Computed values

A Pt-on-Al substitution (Pt_Al) in wurtzite aluminium nitride (charge -2, spin 1/2, about C1 symmetry, nucleus: Al with 4 N at 1.80 to 1.91 Å, 3.0 Å from the atom with the most spin) was studied in r²SCAN on HSE06 geometries, where its ²⁷Al quadrupolar coupling constant equals -6.61 MHz and its site spin magnetisation (Voronoi-cell integration) equals 0.011 electrons.
The complex formed by a N-on-O substitution and a H interstitial (N_O–H_i) in theta-aluminum(III) oxide (charge -1, spin 1/2, on the O site with 3 Al at a mean 1.83 Å, about Cs symmetry, nucleus: Al with 6 O at 1.78 to 2.03 Å, 4.69 Å from the atom with the most spin) was studied in DFT-HSE06 (remark: this charge is never the stable one), where its ²⁷Al quadrupolar coupling constant equals -8.77 MHz, its electric field gradient asymmetry parameter equals 0.49, its site spin magnetisation (Voronoi-cell integration) equals 0.013 electrons, its N_s↑ − N_s↓ in the atom's PAW sphere equals 0.008 electrons, its p-projected spin magnetization within the atom's PAW sphere equals 0.005 electrons and its d-orbital spin population in the atom's PAW sphere equals 0.001 electrons.